DFT results

Task: estimate the r2SCAN result for Ca2Al4Se3S5 (space group P1, No. 1).
Answer: mean nearest-neighbour (NN) distance of sulfur for a coordination number of 2 2.265 angstrom

Task: estimate the r2SCAN result for Na2PbHgCl6 (space group R3, No. 146).
Answer: enthalpy of formation -1.47 eV/atom

Task: estimate the r2SCAN result for In2Al3As3P2 (space group R3m, No. 160) ((0001) in-plane biaxial strain of +1%).
Answer: strain perpendicular to the (0001) plane -0.515 %

Task: estimate the PET-OMAD-S (machine-learned potential) result for OsRu3Se8 (space group R-3).
Answer: polycrystalline transverse sound velocity 3.320 km/s and θ_D from the mean sound velocity 423.2 K

Task: estimate the HSE06 result for Li2HgBr4 (space group I-42m, No. 121) (under an applied pressure of 1.5 GPa).
Answer: calculated minimum direct band gap 3.321 eV

Q: What does r2SCAN+SOC give for Nb5Mo3 (space group P4/mmm, No. 123) (under an applied pressure of 4.5 GPa)?
A: The density of states within about 0.2 eV of the Fermi energy is 0.724 states/eV per atom.

Task: estimate the PET-MAD-S 1.6 (machine-learned potential) result for RbCdCl2Br (space group P4/mmm, No. 123).
Answer: highest zone-center phonon frequency of the computed cell 272.1 cm⁻¹

Task: estimate the PBEsol result for La2CoRh2Ni (space group C2/m, No. 12) (-0.8% uniaxial deformation along [010]).
Answer: volume per atom 16.8 Å3/atom

Q: What does r2SCAN give for BaSr3Sn2Te6 (space group Cm, No. 8)?
A: The direction-averaged hole mass m_h (harmonic mean) is 0.524 m_e, the G_VRH is 20.79 GPa, the Young's modulus (Voigt–Reuss–Hill average) is 51.71 GPa, the highest zone-center phonon frequency of the computed cell is 147.2 cm⁻¹, the ΔH_mix relative to Ba2SnTe3 (P-3m1) and Sr2SnTe3 (P-3m1) is 2.521 meV per atom and the VRH Poisson's ratio is 0.244.

Task: estimate the HSE06+D3(BJ) result for TiWSSe3 (space group P3m1, No. 156).
Answer: enthalpy of formation -0.96 eV/atom

Task: estimate the SevenNet-l3i5 (machine-learned potential) result for LaZrCo2Si2 (space group P-3m1, No. 164) ((0001) in-plane biaxial strain of -1%).
Answer: E_strained − E_unstrained 2.627 meV per atom and average in-plane stress (tensile positive) -2.427 GPa

Q: What does MS2 give for LiBiH6 (space group P312)?
A: The calculated energy band gap is 0.00 eV.

Task: estimate the HISS+SOC result for TiSi4C5 (space group Cm, No. 8).
Answer: calculated energy band gap 0.00 eV

Q: What does HSE06 give for ScBi5Ga2O2 (space group I4/mmm)?
A: The volume per atom is 23.9 Å3/atom.

Task: estimate the PBEsol result for Sn3Pb2Si3 (space group Amm2) (at 3 GPa) (remark: without LO-TO splitting).
Answer: highest optical phonon frequency at Γ 416 cm⁻¹

Q: What does PBEsol give for HfMo2SiC4 (space group P3m1, No. 156)?
A: The density of states within about 0.2 eV of the Fermi energy is 0.225 states/eV per atom, the G_VRH is 51.37 GPa, the Young's modulus (Voigt–Reuss–Hill average) is 142.2 GPa, the c11 is 298.4 GPa, the c12 is 195.6 GPa and the c13 is 150.6 GPa.

Q: What does GFN1-xTB (tight binding) give for SiGe (space group P3m1, No. 156)?
A: The volume per atom is 23.1 Å3/atom.

Task: estimate the SevenNet-l3i5 (machine-learned potential) result for SrRu2O6 (space group P-31m, No. 162).
Answer: minimum optical phonon frequency ω_min at the Γ point (imaginary modes negative) 107.6 cm⁻¹

Task: estimate the PBEsol result for LaPtNiZn (space group R3m, No. 160).
Answer: enthalpy of formation -0.62 eV/atom

Task: estimate the r2SCAN result for AgAlSiS4 (space group I-4, No. 82) ((001) in-plane biaxial strain of +1%) (remark: without LO-TO splitting).
Answer: highest optical phonon frequency at Γ 525 cm⁻¹

Task: estimate the PBEsol result for FeGaGe (space group P4/nmm, No. 129).
Answer: density of states within about 0.4 eV of the Fermi energy 0.613 states/eV per atom and highest zone-center phonon frequency of the computed cell 306.7 cm⁻¹

Task: estimate the GLLB-SC result for BaSiS3 (space group C2/m, No. 12) (in the BaSiSe3 lattice).
Answer: calculated minimum direct band gap 5.491 eV

Q: What does MACE-MPA-0 (machine-learned potential) give for Mn3AuN (space group Pm-3m, No. 221) (remark: not the ground state)?
A: The volume per atom is 12.5 Å3/atom.

Task: estimate the r2SCAN result for YZnAs (space group P-6m2, No. 187).
Answer: density of states within about 0.2 eV of the Fermi energy 0.143 states/eV per atom, ω_p ∥ c 2.347 eV, ρ_0λ averaged over transport directions 59.38 10⁻¹⁶ Ω m², ρ_0λ within the basal plane 66.92 10⁻¹⁶ Ω m², c-axis resistivity–mean free path product 48.47 10⁻¹⁶ Ω m² and average Fermi velocity 5.134 10⁵ m/s

Q: What does PBEsol give for AuAg2 (space group C2/m, No. 12)?
A: The volume per atom is 16.8 Å3/atom.

Task: estimate the PBEsol result for LiIn3 (space group I4/mmm, No. 139).
Answer: minimum optical phonon frequency ω_min at the Γ point (imaginary modes negative) 68.08 cm⁻¹

Q: What does PET-OMAD-S+D3(BJ) (machine-learned potential) give for SnGeSe4 (space group C2/m, No. 12) ((100) in-plane biaxial strain of +1.5%) (remark: doubtful: it relaxed to a cell whose proportions differ from the given one's by over 8%)?
A: The volume per atom is 21.8 Å3/atom.

Q: What does r2SCAN give for LiRh2Ga (space group Fm-3m)?
A: The enthalpy of formation is -0.55 eV/atom.

Task: estimate the r2SCAN result for K2PBr5 (space group I4mm) (on the lattice of K2PCl5).
Answer: mean NN distance 2.657 angstrom and d_avg (Br site to first-shell neighbours) 2.476 angstrom

Task: estimate the SevenNet-l3i5 (machine-learned potential) result for MgScCu2 (space group Fm-3m, No. 225).
Answer: speed of sound (longitudinal, polycrystalline) 5.233 km/s, polycrystalline transverse sound velocity 2.489 km/s and θ_D from the mean sound velocity 330.4 K

Task: estimate the PBEsol result for K2HfRuO6 (space group Fm-3m).
Answer: magnetic moment 0.02 Bohr magnetons per atom

Task: estimate the rVV10 result for W4SeTe7 (space group Cm, No. 8).
Answer: volume per atom 26.0 Å3/atom